compound; symmetry; case; functional; remark; result
HfZrO₄; P1̄; Al_Zr, ordered alloy, elemental reference states for all atomic chemical potentials; r2SCAN with HSE06 band edges; not checked against measurements; "formation energy with Fermi level in mid gap 3.60 eV; most stable charge with Fermi level in mid gap -1 e"
InSb-I; -; Zr_In, using elemental reference phases for the atomic chemical potentials; r2SCAN+rVV10 with HSE06 band edges; "an unsure finite-size correction; not checked against measurements"; "formation energy with Fermi level in mid gap 0.40 eV; most stable charge with Fermi level in mid gap 1 e"
monoclinic Ga₂O₃; -; Ir_Ga, at the 4i position with 6 O nearest neighbours, average bond length 2.00 Å, with elemental reservoirs; rev-vdW-DF2 with HSE06 band edges; not checked against measurements; "formation energy with Fermi level in mid gap 3.46 eV; most stable charge with Fermi level in mid gap 1 e"
wurtzite InN; P63mc; Cu on In's site, with the pure elements as reservoirs; rev-vdW-DF2 with HSE06 band edges; "an unsure finite-size correction; not checked against measurements"; "formation energy with Fermi level in mid gap 2.61 eV; most stable charge with Fermi level in mid gap 2 e"
rhombohedral MoS₂; -; Ni_Mo, using elemental reference phases for the atomic chemical potentials; r2SCAN+rVV10 with HSE06 band edges; not checked against measurements; "formation energy with Fermi level in mid gap 4.54 eV; most stable charge with Fermi level in mid gap -1 e"
zinc-blende GeSi; -; Mn_Si, using elemental reference phases for the atomic chemical potentials; rev-vdW-DF2 with HSE06 band edges; not checked against measurements; "formation energy with Fermi level in mid gap 1.72 eV; most stable charge with Fermi level in mid gap 0.00 e"
tetragonal HfO₂; -; B_O, using elemental reference phases for the atomic chemical potentials; r2SCAN with HSE06 band edges; "an unsure finite-size correction; not checked against measurements"; "formation energy with Fermi level in mid gap 1.96 eV; most stable charge with Fermi level in mid gap 5 e"
zinc-blende GaSb; F4̄3m; Cuᵢ, using elemental reference phases for the atomic chemical potentials; rev-vdW-DF2 with HSE06 band edges; "an unsure finite-size correction; a lower state may be missing; not checked against measurements"; "formation energy with Fermi level in mid gap 1.46 eV; most stable charge with Fermi level in mid gap 1 e"
InAl₇N₈; Cm; Ta_Al, ordered alloy, 4b site with 4 N nearest neighbors at an average distance of 1.90 Å, chemical potentials set to those of the pure elements; HSE; "a hybrid suits this metal reservoir poorly; not checked against measurements"; "formation energy with Fermi level in mid gap 1.67 eV; most stable charge with Fermi level in mid gap 2 e; formation energy with Fermi level at valence band top (charge +2) -2.88 eV; formation energy with Fermi level at valence band top (charge +1) 0.27 eV; formation energy with Fermi level at valence band top (charge 0) 4.12 eV"
tellurantimony (Sb₂Te₃); -; Mgᵢ, using elemental reference phases for the atomic chemical potentials; rev-vdW-DF2 with HSE06 band edges; "an unsure finite-size correction; a lower state may be missing; not checked against measurements"; "formation energy with Fermi level in mid gap -0.46 eV; most stable charge with Fermi level in mid gap 2 e"
YAG (Y₃Al₅O₁₂); Ia3̄d; Zr_Y, using elemental reference phases for the atomic chemical potentials; rev-vdW-DF2 with HSE06 band edges; not checked against measurements; "formation energy with Fermi level in mid gap 0.38 eV; most stable charge with Fermi level in mid gap 1 e"
hexagonal GaN; -; Liᵢ, using elemental reference phases for the atomic chemical potentials; HSE; "a lower state may be missing; not checked against measurements"; "formation energy with Fermi level in mid gap 0.29 eV; most stable charge with Fermi level in mid gap 1 e; formation energy with Fermi level at valence band top (charge +1) -1.32 eV"
diamond (C); -; Cl_C, using elemental reference phases for the atomic chemical potentials; r2SCAN with HSE06 band edges; not checked against measurements; "formation energy with Fermi level in mid gap 15.05 eV; most stable charge with Fermi level in mid gap 0.00 e"
zircon (ZrSiO₄); -; Arᵢ, using elemental reference phases for the atomic chemical potentials; HSE; "a lower state may be missing; not checked against measurements"; "formation energy with Fermi level in mid gap 7.69 eV; most stable charge with Fermi level in mid gap 0.00 e; formation energy with Fermi level at valence band top (charge 0) 7.69 eV"
tetragonal perovskite BaTiO₃; -; K_Ba, using elemental reference phases for the atomic chemical potentials; r2SCAN with HSE06 band edges; "the perfect host is probably unstable at 0 K; not checked against measurements"; "formation energy with Fermi level in mid gap 3.54 eV; most stable charge with Fermi level in mid gap -1 e"
B-Ta₂O₅; -; Sr_Ta, using elemental reference phases for the atomic chemical potentials; rev-vdW-DF2 with HSE06 band edges; "not converged with the cell's size; not checked against measurements"; "formation energy with Fermi level in mid gap 5.02 eV; most stable charge with Fermi level in mid gap -3 e"
ZB InP; -; Na_In, using elemental reference phases for the atomic chemical potentials; HSE; not checked against measurements; "formation energy with Fermi level in mid gap 2.32 eV; most stable charge with Fermi level in mid gap -2 e; formation energy with Fermi level at valence band top (charge -1) 3.20 eV; formation energy with Fermi level at valence band top (charge -2) 3.74 eV"
gamma-InSe; -; Cl_Se, Wyckoff site 3a, coordination number 3 with In ligands, mean distance 2.65 Å, each chemical potential equal to the energy per atom of the pure element; HSE; not checked against measurements; "formation energy with Fermi level in mid gap 0.09 eV; most stable charge with Fermi level in mid gap 1 e; formation energy with Fermi level at valence band top (charge +1) -0.49 eV"
tetragonal PbTiO₃; P4mm; Co_Ti, using elemental reference phases for the atomic chemical potentials; r2SCAN with HSE06 band edges; not checked against measurements; "formation energy with Fermi level in mid gap 6.52 eV; most stable charge with Fermi level in mid gap -1 e"
GaAl₇N₈; Cm; W_Al, ordered alloy, 4b site with 4 N nearest neighbors at an average distance of 1.89 Å, chemical potentials set to those of the pure elements; rev-vdW-DF2 with HSE06 band edges; not checked against measurements; "formation energy with Fermi level in mid gap 5.39 eV; most stable charge with Fermi level in mid gap 1 e"
Aurivillius-phase SrBi₂Ta₂O₉; Cmc2₁; Nb_Bi, using elemental reference phases for the atomic chemical potentials; r2SCAN with HSE06 band edges; not checked against measurements; "formation energy with Fermi level in mid gap -4.60 eV; most stable charge with Fermi level in mid gap 2 e"
YAl₃N₄; Cm; Ti_Y, ordered alloy, elemental reference states for all atomic chemical potentials; r2SCAN with HSE06 band edges; not checked against measurements; "formation energy with Fermi level in mid gap -1.98 eV; most stable charge with Fermi level in mid gap 1 e"
In₃AlAs₄; P4̄3m; Ru_In, ordered alloy, elemental reference states for all atomic chemical potentials; r2SCAN+rVV10 with HSE06 band edges; not checked against measurements; "formation energy with Fermi level in mid gap 2.19 eV; most stable charge with Fermi level in mid gap 1 e"
A-La₂O₃; -; Mo_La, using elemental reference phases for the atomic chemical potentials; rev-vdW-DF2 with HSE06 band edges; not checked against measurements; "formation energy with Fermi level in mid gap 5.16 eV; most stable charge with Fermi level in mid gap 2 e"